According to r2SCAN, Al2C3N6 (R-3c, no. 167) has a cell volume per atom of 10.6 A^3/atom.

According to r2SCAN+U, WMn3O6 (R3, no. 146) has a mean on-site force constant Φii of Mn of 139 N/m, a mean on-site force constant Φii of W of 589 N/m and a mean on-site force constant Φii of O of 197 N/m.

At the r2SCAN level, Li3GdB2O6 (P2_1/c, no. 14) shows a heat capacity per unit mass at constant volume and 298 K of 0.651 J/g·K.

At the r2SCAN+U level, NiGeSbO6 (P-31c, no. 163) shows a square root of the c-axis mean-square displacement (MSD) of Ni at 298 K of 0.075 angstrom, a square root of the mean-square displacement (MSD) of Ni along an axis normal to c at 298 K of 0.072 angstrom, a square root of the c-axis mean-square displacement (MSD) of Ge at 298 K of 0.071 angstrom, a square root of the mean-square displacement (MSD) of Ge along an axis normal to c at 298 K of 0.060 angstrom, a square root of the c-axis mean-square displacement (MSD) of Sb at 298 K of 0.070 angstrom and a square root of the mean-square displacement (MSD) of Sb along an axis normal to c at 298 K of 0.056 angstrom.